With r²SCANh, we obtain for AgCuIn2Te2S2 [Fmm2] a calculated band gap of 0.50 eV.

Calculations on the (100) facet of VGe2 [I4/mmm, no. 139] (9.7 Å film) with DFT-HSE06 yield a calculated band gap of 0.00 eV.

Calculations on the (100) facet of AgTi3 [P4/nmm, no. 129] (7.2 Å film) with HSE03 yield a calculated band gap of 0.00 eV.

With revPBE0, we obtain for Hg3Mg2CaO6 [C2/m, no. 12] a calculated band gap of 4.30 eV.

Calculations on the (10-10) surface of Ca2Mg3Ir [P63/mmc] (15.3 Å film) with DFT-HSE06 yield a calculated band gap of 0.00 eV.

Calculations on the (001) facet of MoV2Ge6 [C222, no. 21] (6.6 Å film) with PBEsol+DMFT yield a calculated band gap of 0.00 eV.

Calculations on the (001) surface of Ti2ZnO [Cmcm] (8.2 Å film) with DFT (LDA) yield a calculated band gap of 0.00 eV.

With DFT (LDA), we obtain for ZnY6Se5 [C2/m, no. 12] a calculated band gap of 0.00 eV.

With HSEsol, we obtain for the (010) facet of IrSiTe [P21/c, no. 14] (9.4 Å film) a calculated band gap of 0.40 eV.

With r²SCAN+D3(BJ), we obtain for a two-dimensional structure of Zr3S2Se4 [C2/m, no. 12] (1 layer) a calculated band gap of 0.95 eV.

With HSE06@PBE, we obtain for the (100) facet of CdPb2S3 [Immm, no. 71] (8.0 Å film) a calculated band gap of 2.02 eV.

With HISS, we obtain for InRh4Mg5 [P4/mmm, no. 123] a calculated band gap of 0.00 eV.